{"compound": "Ti5Si3", "space_group": "P63/mcm", "system": "interstitial Cl, under 1 bar each of HCl and H2, if no compound forms", "method": "DFT-r2SCAN", "remark": "not checked against measurements; beyond the dilute limit, so only a formal value", "log₁₀ ceq (dissolved Cl atoms per host atom, T = 100 °C)": 4.2, "log₁₀ ceq (dissolved Cl atoms per host atom, T = 400 °C)": -0.4}
{"compound": "Fe", "space_group": "Im-3m", "system": "interstitial Cl, ferromagnetic, under 1 bar of Cl2, if no compound forms", "method": "RPBE", "remark": "not checked against measurements; the small cell strains the interstitial, raising its energy", "log₁₀ ceq (dissolved Cl atoms per host atom, T = 100 °C)": -69.5, "log₁₀ ceq (dissolved Cl atoms per host atom, T = 400 °C)": -40.4, "log₁₀ ceq (dissolved Cl atoms per host atom, T = 800 °C)": -26.9}
{"compound": "cubic vanadium", "space_group": "Im-3m, cubic", "system": "one chlorine atom captured by a single vacancy, vacancies in thermal equilibrium, Cl2 partial pressure of 1 bar, neglecting compound formation", "method": "RPBE on rescaled r²SCAN geometries", "remark": "not checked against measurements; run without spin, though r2SCAN would give the crystal moments", "log₁₀ ceq (dissolved Cl atoms per host atom, T = 100 °C)": -23.8, "log₁₀ ceq (dissolved Cl atoms per host atom, T = 400 °C)": -14.6, "log₁₀ ceq (dissolved Cl atoms per host atom, T = 800 °C)": -10.3}